We ran B3LYP-D4/C-PCM with no outer waters on the monocation [Hg(NH3)(OH)(H2O)2]⁺ in water solution (distorted seesaw, singlet) and found that its O-H bond distance (most positive H) is 0.970 Å, its zero-point vibrational energy (ZPVE) is 253.5 kJ mol⁻¹ and its CN_Hg is 4.
We ran r²SCAN+rVV10 on Hf0.5Zr0.5O2:Ta,N (Pbcn, Ta cation fraction 6.25%, N anion fraction 3.12%) (0 GPa, Hf15Zr15Ta2O62N2 quasirandom supercell, single configuration) and found that its V per cation is 36.50 Å3.
We ran r²SCAN + Boltzmann transport with a constant mean free path on LaRhSn [P-62m] (r2SCAN structure) (remark: not checked against measurements) and found that its transverse Lorentz-force magnetoresistance Δρ/ρ (mean over three axes, B × MFP = 100 T nm) is 2.8 %, its transverse Lorentz-force magnetoresistance Δρ/ρ (mean over three axes, B × MFP = 1000 T nm) is 62 %, its ordinary (orbital) longitudinal magnetoresistance averaged over three axes at a field–mean-free-path product of 100 T nm is 1.5 % and its ordinary (orbital) longitudinal magnetoresistance averaged over three axes at a field–mean-free-path product of 1000 T nm is 30 %.
We ran ωB97M-V/C-PCM//B3LYP-D4 on the H3PO4-facilitated splitting of the Si–N linkage of Si(OH)2F-NHSiH3 (a molecular model of silicon nitride) by water in aqueous media (3 extra explicit H2O, [etchant] = 1 M, associative pathway) (remark: this method missed its lab check; the change with temperature is unreliable; ωB97M-V's Si-N barriers are far below those from measured etch rates) and found that its log10 of the per-bond transition state theory rate in s⁻¹ at 80 °C in 1 M etchant is 4.7 and its log10 of the per-bond transition state theory rate in s⁻¹ at 160 °C in 1 M etchant is 4.1.
When Ga5Ni [I4/mcm] (geometry optimized at the r²SCAN level) is calculated with r²SCAN with spin–orbit coupling, the ρλ along the a axis at constant λ is 28.3 ×10⁻¹⁶ Ω m², the resistivity–mean free path product for transport along c, constant-λ approximation is 10.9 ×10⁻¹⁶ Ω m² and the resistivity times electron mean free path (same λ for all states, from the directional mean of the conductivity) is 18.4 ×10⁻¹⁶ Ω m².
When atomic Cl adsorbed on hydroxylated hexagonal La2O3(0001), with 10.0 OH per nm² (coverage 0.83 per nm²) is calculated with r²SCAN+rVV10 (remark: one of several forms of this termination; the surface is metastable, as it has a lower form), the energy cost of deforming the surface to its adsorbed geometry is 1.78 eV, the ΔE_int of the deformed adsorbate and slab is -4.25 eV, the adsorption energy contribution from nonlocal vdW correlation is -0.15 eV, the ΔZPE of adsorption is 0.02 eV and the highest harmonic ν̃ of the adsorbate is 185 cm^-1.
When a germanium-on-silicon substitution (Ge_Si) in 4H-SiC (4H polytype, Si(h) site, q = 0) is calculated with r2SCAN, the d_Ge–C (4 nearest C) is 1.96 Å and the harmonic germanium–carbon stretch constant for the 4 closest carbon atoms is 10.7 eV/Å².
When the reaction Si-H + H2O → Si-OH + H2 of one molecule with one Si-H bond in amorphous H12Si108 (a-Si:H, 10 at.% H) (at one 1.49 Å bond picked as typical, with the attacked Si bonded to H at 1.49, H at 1.49, Si at 2.30 and Si at 2.30 Å, and the leaving H to 1 Si, in the product) is calculated with r²SCAN+rVV10 (remark: a learned potential made the glass), the QTAIM charge of the attacked Si center is 1.54 e and the Bader effective charge of the O atom originating from the molecule is -1.47 e.
When *TiCl2 → *TiCl + *Cl on Al3Ti(110) (Al-terminated) is calculated with r²SCAN+rVV10//rev-vdW-DF2 (remark: this method puts whole depositions too far uphill), the ΔE of reaction with adsorbates at infinite separation is 0.57 eV.
We ran PBEsol on polar orthorhombic (Pca21) HfO2 with Ti on 6.25% of the cation sites (single-domain (001) epitaxial film at -2% in-plane biaxial strain, single Hf30Ti2O64 SQS, 1 ∥ long axis, 3 ∥ polarization defined relative to the fluorite phase) (remark: not checked against measurements) and found that its e33 is -0.69 C m⁻², its e31 is -1.06 C m⁻², its e32 is -1.55 C m⁻², its e15 is -0.08 C m⁻² and its e24 is 0.88 C m⁻².
When O⁻ formation from gaseous TeO2Cl2 by electron-induced ion-pair dissociation, leaving TeOCl2⁺ is calculated with B2GP-PLYP-D3(BJ)//ωB97X-D3(BJ) (remark: not checked against measurements), the thermodynamic energy threshold E_thr at 0 K is 10.95 eV.
When RhLu [Pm-3m] (geometry optimized at the r²SCAN level) is calculated with PBEsol + Boltzmann transport with a constant relaxation time (remark: the same calculation in r2SCAN missed its lab check on Hall coefficients for a constant mean free path; the mean Hall coefficient's sign depends on the scattering that is assumed), the 295 K ordinary Hall coeff. (low field, − for electrons, + for holes) is 1.51 ×10⁻¹⁰ m³/C.
When the TiCl3/TiSi2(021) adsorption system (C49 phase, Si outermost layer, axes ordered a < c < b) is calculated with detailed balance with unit sticking on r²SCAN+rVV10//rev-vdW-DF2 (remark: the same calculation in rev-vdW-DF2 missed its lab check on binding energies; the surface itself rearranges), the log₁₀ of the desorption rate coefficient in s⁻¹ at 200 °C is -6.6, the log₁₀ of the desorption rate coefficient in s⁻¹ at 300 °C is -2.3 and the log₁₀ of the desorption rate coefficient in s⁻¹ at 400 °C is 0.6.
When a surface W atom (bonded to 10 W, and to 3 C of the adsorbate; level with the adsorbate-free surface's top heavy atom) beside reacted thiophene (split into C4H4 (on W) and S (on W)) on clean W(110) (adsorbate coverage of 0.88 per nm²) is calculated with r²SCAN+rVV10 (remark: other products may be lower), the lower end of the W–W bond-length range is 2.68 Å, the W-W bond length (max) is 3.25 Å, the closest W–C contact distance to the adsorbate is 2.21 Å and the longest W–C bond length to the adsorbate is 2.63 Å.
When the reaction [C6H5S]* + Ru(tmm)(CO)3 → [C6H5S]Ru(tmm)(CO)2* + CO (Ru(tmm)(CO)3 = tricarbonyl(trimethylenemethane)ruthenium) at a full inhibitor layer of benzenethiol (bound by PhSH → C6H5S* + ½ H2; 2.8 per nm²) on clean (100) surface of TiN (surface cell area 1.78 nm², p = 10 Pa) is calculated with transition-state theory on r²SCAN+rVV10 (remark: not checked against measurements; a higher saddle may lie on the way; a spectator ligand has slipped on or left its metal; an unconfirmed saddle; its electronic state is in doubt; the separated products may be too high; with estimated vibrations), the log10 of the site-normalised net rate (s⁻¹) at 150 °C, parallel reactions not considered is -14.1, the log10 of the site-normalised net rate (s⁻¹) at 250 °C, parallel reactions not considered is -11.9 and the log10 of the site-normalised net rate (s⁻¹) at 350 °C, parallel reactions not considered is -10.3.
We ran LAK on r²SCAN geometries on an O atom (bonded to 2 Ga and 1 Zn; 3.66 Å from the defect) at interstitial H (charge -1; as a hydroxyl; nearest metals Zn at 2.3 Å, In at 2.4 Å, Zn at 2.4 Å, Zn at 2.5 Å and Zn at 2.8 Å) in InGaZnO4 (amorphous) (remark: such values missed their lab check; a learned potential made the glass; it may ionize in a larger cell; metals trap two of the electrons, and in HSE06 such forms are almost never as stable as charge +1; includes a lasting rearrangement of the glass) and found that its oxygen-17 quadrupolar coupling C_Q is 4.48 MHz.
We ran PBEsol on Cl substituting for Mo at the coincidence interface of tetragonal MoSi2(110) with Ta-terminated WC-type TaN(0001) (one solute atom per 0.71 nm², matched at 4:9 surface cells, rotated by 0.1°, TaN strained by 2.8% and 2.5%) (remark: the same calculation in r2SCAN missed its lab check; an idealized interface, with no sites tried inside the TaN; the conductor would break within itself first) and found that its Rice-Wang strengthening energy per solute atom (positive = strengthening, negative = embrittling), solute remaining on the TaN surface is -5.34 eV.
When MoCl5* → MoCl4* + Cl* on I-precovered, Si-terminated Mo3Si(110) (5.2 I/nm²) (slab area 1.35 × 10⁻¹⁴ cm² per cell) is calculated with optB88-vdW//rev-vdW-DF2 (remark: the same calculation in rev-vdW-DF2 missed its lab check on clean surfaces' barriers; any barrier to entering the layer is left out), the ETS − E(gas-phase reactant) is -1.48 eV.
We ran optB88-vdW//r²SCAN+rVV10 on the reaction N-H* + SiPh(OMe)3 → N-SiPh(OMe)2* + MeOH (SiPh(OMe)3 = trimethoxy(phenyl)silane) on amorphous Si3N4 with surface densities of 4.3 NH2 and 4.3 NH per nm² (1.16 nm² of surface per supercell) (remark: r2SCAN+rVV10 missed its lab check on barriers; its edge-sharing tetrahedra may be unusually reactive; one patch of a glass that a learned potential made; the adsorbed and transition states count from slightly different forms of the surface; the slab has a lower form) and found that its surface reaction barrier starting from the adsorbed state is 1.38 eV.
When the CH3N adsorbate on the Si/Ti-terminated Ti5Si3(0001) facet is calculated with rev-vdW-DF2 (remark: the program warned about an electronic state), the ΔWF on adsorption, 1.44 nm² per adsorbate is -0.32 eV and the highest unscaled harmonic adsorbate frequency ω_max is 2980 cm^-1.
When monoclinic (P21/c) ZrO2 with Ga on 6.25% of the cation sites and F on 3.12% of the anion sites (stress-free, one quasi-random Zr30Ga2O62F2 cell) is calculated with PBEsol (remark: not checked against measurements), the mean optical dielectric constant is 5.18.
We ran r²SCAN with a full core hole on an O atom (neighbours In at 2.02 Å (which has 4 O), In at 2.06 Å (5 O), In at 2.16 Å (6 O)) in a-InGaO (In:Ga = 1:1) (melt-quench model no. 1, without defects, 1 eV smearing, energy calibration from the experimental ZnO peak position) (remark: such values missed their lab check; a learned potential made the glass) and found that its O K-edge absorption onset at a cross section of 0.25 Mb is 531.32 eV, its O K-edge XAS intensity-weighted average energy (IWAE, 528–548 eV) is 538.05 eV, its position of the 1st of 3 absorption peaks at the O K edge is 533.6 eV, its energy of the 2nd of 3 maxima in the oxygen K-edge X-ray absorption spectrum is 536.1 eV and its O K-edge XAS peak energy E_peak (3rd of 3) is 541.0 eV.
We ran HSE06 ΔSCF on r²SCAN+rVV10 geometries on a C atom (bonded to 2 H and 2 C; one of 2 alike) of gaseous bis(ethylcyclopentadienyl)magnesium (Mg(EtCp)2) (isolated gas-phase molecule) (remark: its lab check passed, but lacked some of these elements) and found that its vacuum-referenced C 1s core-level binding energy calibrated against one experimental peak is 290.55 eV and its C 1s XPS peak shift in binding energy, referenced to C with 4 bonded H neighbours in CH4 vapour is -0.29 eV.
When the reaction [C4H10O3P]* + Ru(dmbd)(CO)3 → [C4H10O3P]Ru(dmbd)(CO)2* + CO (Ru(dmbd)(CO)3 = tricarbonyl(2,3-dimethylbutadiene)ruthenium) at a full inhibitor layer of butylphosphonic acid (bound by BuPO3H2 + OH* → PC4H10O3* + H2O; 3.4 per nm²), less one molecule per cell, on amorphous SiO2 with 4.1 OH per nm² (1.45 nm² cell, gas at 10 Pa) is calculated with transition-state theory on optB88-vdW//r²SCAN+rVV10 (remark: not checked against measurements; a higher saddle may lie on the way; an unconfirmed saddle; one patch of a glass that a learned potential made; the reference layer relaxed to a lower form; the slab has a lower form; with estimated vibrations), the log10 of the site-normalised net rate (s⁻¹) at 150 °C, parallel reactions not considered is -9.6, the log10 of the site-normalised net rate (s⁻¹) at 250 °C, parallel reactions not considered is -8.0 and the log10 of the site-normalised net rate (s⁻¹) at 350 °C, parallel reactions not considered is -6.8.
We ran rev-vdW-DF2 on the CHNH* → CH* + NH* reaction on aluminum-terminated γ-TiAl(110) and found that its C-N bond length in the transition state (breaking bond) is 1.82 Å, its modulus of the imaginary harmonic frequency of the transition structure on a rigid slab is 532 cm^-1, its transition-state net Bader charge of the adsorbate is -2.41 e and its zero-point energy correction to the forward activation energy is -0.06 eV.
We ran r²SCAN+rVV10 on the reaction SiH4(g) → SiH3* + H* (dissociative adsorption) at the two atoms of one dimer (bare Si and bare Si) on Si(001)-(2×1):Br surface, apart from the reacting sites (slab model with a 2.36 nm² lateral cell) (remark: not checked against measurements) and found that its pre-reaction adsorption energy, negative when bound is -0.56 eV and its ΔE_rxn from the separated reactants to the product is -2.39 eV.
When a V_O–N complex near the a-Al2O3/bixbyite In2O3(001) interface (within non-crystalline Al2O3, 0.1 Å from interface no. 1) is calculated with HSE06 (remark: one site in one model; this method missed its lab check), the A_iso(14N) of the atom with the highest spin population, q = +2 is 24.5 MHz.
We ran optB88-vdW//rev-vdW-DF2 on CHCHC(O)CHCCHC* dissociation into CCHCCHCO* and C2H2* on Ni(111) (remark: the same calculation in rev-vdW-DF2 missed its lab check) and found that its energy barrier for the surface reaction from the adsorbed initial state is 0.62 eV.
When an O vacancy near the interface of monoclinic HfO2(001) on amorphous SiO2 (5.9 Å into the monoclinic HfO2 from interface 1, total charge 0, reaction: among the atoms of the O vacancy + H2, a step that breaks Hf-H, Hf-H and Hf-H and forms Hf-H and Hf-H) is calculated with HISS + transition-state theory with a kT/h prefactor (remark: one path at one site in one model; a more direct path may be much lower; not checked against measurements), the order of magnitude, log10(k/s⁻¹), of the forward rate with zero-point vibrational energy correction at 125 °C is 10.2 and the order of magnitude, log10(k/s⁻¹), of the forward rate with zero-point vibrational energy correction at 400 °C is 11.6.
We ran harmonic transition-state theory on rev-vdW-DF2 on the reaction Me-amd* + O* → CH3NC(CH3)NCH2* + OH* on Ru(10-15) (Me-amd: N,N'-dimethylacetamidinate) (remark: this method missed its lab check on barriers) and found that its log10 of the forward rate constant in s⁻¹ at 200 °C, per site at unit coverages is -3.4, its log10 of the forward rate constant in s⁻¹ at 300 °C, per site at unit coverages is -0.7, its log10 of the forward rate constant in s⁻¹ at 400 °C, per site at unit coverages is 1.3 and its base-10 logarithm of the per-site reverse rate constant in s⁻¹ at 300 °C and unit coverages is 0.9.
When gaseous Ru(C2H4) (name: (ethylene)ruthenium) is calculated with binary-encounter-Bethe (BEB) theory on Hartree-Fock orbitals with an ωB97M-V threshold (remark: not checked against measurements; Hartree-Fock's electronic state may differ from DFT's), the maximum total EI cross section is 12.9 Å² and the electron energy at the ionization cross section maximum is 68 eV.
When the reaction SiO* → O* + Si* on Al/Sc-terminated Al3Sc(111) is calculated with harmonic transition-state theory on RPBE//rev-vdW-DF2, the base-10 logarithm of the forward reaction rate constant in s⁻¹ at 200 °C is 10.8, the base-10 logarithm of the forward reaction rate constant in s⁻¹ at 300 °C is 11.1, the base-10 logarithm of the forward reaction rate constant in s⁻¹ at 400 °C is 11.3, the base-10 logarithm of the per-site reverse rate constant in s⁻¹ at 300 °C and unit coverages is 0.5 and the reactive sticking coefficient at 300 °C (log10) is 0.0.